DFT results

r2SCAN run on anti-La2O3-type Mg₃N₂, -1.5% (112̄0) biaxial strain finished: hole mass (harmonic mean over directions) = 0.492 m_e, energy relative to the unstrained cell = 3.506 meV/atom, mean in-plane stress, positive in tension = -3.328 GPa
vdW-DF3-opt2 run on C₁₆H₁₀ZnN₄O₂ in P1̄, P = 2 GPa finished: hole mass (harmonic mean over directions) = 1.827 m_e
r2SCAN run on SiGe in I4̄ finished: hole mass (harmonic mean over directions) = 0.159 m_e, shear modulus (Hill average) = 63.39 GPa, Young's modulus (Hill average) = 152.1 GPa, elastic constant C11 = 158.8 GPa, elastic constant C12 = 41.98 GPa
r2SCAN run on cubic ScPb₂TaO₆ finished: hole mass (harmonic mean over directions) = 0.502 m_e